First-principles data

rev-vdW-DF2 gives BF3 adsorbed on Ir(111)-(2×2)-O with 0.25 ML O in fcc hollows (coverage 0.98 per nm², intact) (remark: a bond of the surface opens) a shortest bond from adsorbate B to surface O of 1.51 Å.

r2SCAN+rVV10 gives BI3 adsorbate on the (101) surface of α-cristobalite SiO2 with a single silanol coverage of 4.9 per nm² (coverage 0.61 per nm², intact) a shortest bond from adsorbate B to surface O of 1.52 Å, a shortest O-H···I hydrogen bond length, from surface H to acceptor I of 2.71 Å and a largest B-I bond length change, adsorbed minus free molecule of 0.149 Å.

r2SCAN+rVV10 gives BF3 adsorbate on a hydroxylated α-Al2O3(0001) surface with a bridging OH coverage of 15.3 per nm² (coverage 0.73 per nm², intact) a shortest bond from adsorbate B to surface O of 1.54 Å, a shortest O-H···F hydrogen bond length, from surface H to acceptor F of 1.84 Å and a largest B-F bond length change, adsorbed minus free molecule of 0.091 Å.

rev-vdW-DF2 gives BF3 on the TiN(111) surface passivated by 1 ML of oxygen in the next nitrogen lattice sites, a third of it O-H groups and the rest bare O (coverage 1.08 per nm², intact) (remark: an idealized termination) a shortest bond from adsorbate B to surface O of 1.53 Å.

r2SCAN+rVV10 predicts that BF3 adsorbed on 4H-SiC(0001), with one OH on each top Si atom (coverage 1.02 per nm², intact) (remark: an idealized termination) has a shortest bond from adsorbate B to surface O of 1.63 Å, a shortest O-H···F hydrogen bond length, from surface H to acceptor F of 1.66 Å and a largest B-F bond length change, adsorbed minus free molecule of 0.069 Å.

r2SCAN+rVV10 predicts that BH3 on the 2×1 Si(100) surface, each dimer half OH- and half H-terminated, with the OH ends all on one side of the row (coverage 0.85 per nm², intact) has a shortest bond from adsorbate B to surface O of 1.62 Å and a largest B-H bond length change, adsorbed minus free molecule of 0.029 Å.